bare c-TaN(100) (distorted), Mo(C6H6)2 adsorbed, 1.54 nm² cell, gas at 10 Pa / transition-state theory on optB88-vdW//r²SCAN+rVV10 (remark: not checked against measurements; a lower, reacted state exists; a structure isn't fully relaxed; its electronic state is in doubt; the ideal slab's distortion is peculiar to this cell) / log10 of the fractional coverage of physisorbed or chemisorbed intact molecules in equilibrium with the gas at 250 °C, not counting reactions: -3.5
amorphous HfO2 with 6.7 OH per 100 Å² of surface, reaction HfCl4 → HfCl3* + Cl* at a full inhibitor layer of hexafluoroacetylacetone (enol) (bound by Hhfac + OH* → C5HO2F6* + H2O; 2.5 per nm²), less one molecule per cell,, 1.19 nm² cell / optB88-vdW//r²SCAN+rVV10 (remark: not checked against measurements; one patch of a glass that a learned potential made; the reference layer relaxed to a lower form) / apparent activation energy relative to the separated reactants: -1.06 eV / activation barrier from the adsorbed state: 0.36 eV / ΔE‡ shift of the TS level by the inhibitor (inhibited − uninhibited, best site on each): 0.94 eV / ΔEr for forming the adsorbed products from the non-interacting reactants: -1.83 eV
chlorine-functionalized SiO2(101) in the α-cristobalite phase with 4.9 Cl per nm², (cyclopentadienyl)tris(dimethylamido)hafnium adsorbed, 1.63 nm² cell / transition-state theory on r²SCAN+rVV10 (remark: not checked against measurements) / lg(k_des/s⁻¹), molecular desorption, T = 150 °C: 12.2
Si(110), with one H on each top Si atom, reaction Ru(tmm)(CO)3 → Ru(tmm)(CO)2* + CO (Ru(tmm)(CO)3 = tricarbonyl(trimethylenemethane)ruthenium), 1.25 nm² cell / HSE06-D3(BJ)//r²SCAN+rVV10 (remark: r2SCAN+rVV10 missed its lab check on barriers) / activation barrier from the adsorbed state: 1.80 eV / apparent activation energy relative to the separated reactants: 1.35 eV
0.25 ML O(hcp)/Ru(0001) in the (2×2) phase, reaction HfCp(NMe2)3 → Hf(C5H5)(NMe2)2* + NMe2* (HfCp(NMe2)3 = (cyclopentadienyl)tris(dimethylamido)hafnium), 1.01 nm² cell / rev-vdW-DF2//r²SCAN+rVV10 (remark: r2SCAN+rVV10 missed its lab check on barriers; crowded by its periodic images) / apparent activation energy relative to the separated reactants: -1.62 eV
amorphous Al2O3 with 7.2 OH per nm², reaction [C8H11O2Si]* + Mo(CO)6 → [C8H11O2Si]Mo(CO)5* + CO at a full inhibitor layer of trimethoxy(phenyl)silane (bound by SiPh(OMe)3 + H* → SiC8H11O2* + CH4O; 1.8 per nm²), 1.11 nm² cell / HSE06-D3(BJ)//r²SCAN+rVV10 (remark: not checked against measurements; one patch of a glass that a learned potential made; the slab has a lower form) / apparent activation energy relative to the separated reactants: 0.78 eV / activation barrier from the adsorbed state: 1.40 eV / ΔEr for forming the adsorbed products from the non-interacting reactants: 0.25 eV / reaction energy between isolated reactants and isolated products: 0.38 eV
clean cobalt (0001) surface, reaction [C3H9O3Si]* + HfCl4 → Cl* + [C3H9O3Si]HfCl3* at a full inhibitor layer of trimethoxy(propyl)silane (bound by Si(nPr)(OMe)3 → SiC6H15O3* + ½ H2; 1.4 per nm²), less one molecule per cell,, 1.47 nm² cell / rev-vdW-DF2//r²SCAN+rVV10 (remark: not checked against measurements; a higher saddle may lie on the way; from a constrained structure, not a true saddle) / apparent activation energy relative to the separated reactants: -2.13 eV
clean copper (111) surface, reaction HfCp(OMe)3 → Hf(C5H5)(OMe)2* + OMe* (HfCp(OMe)3 = (cyclopentadienyl)trimethoxohafnium) at a full inhibitor layer of butanethiol (bound by BuSH → C4H9S* + ½ H2; 6.1 per nm²), less one molecule per cell,, 1.48 nm² cell / optB88-vdW//r²SCAN+rVV10 (remark: not checked against measurements; the inhibitors move aside, over an unknown barrier) / apparent activation energy relative to the separated reactants: 1.97 eV / activation barrier from the adsorbed state: 3.03 eV / ΔE‡ shift of the TS level by the inhibitor (inhibited − uninhibited, best site on each): 2.33 eV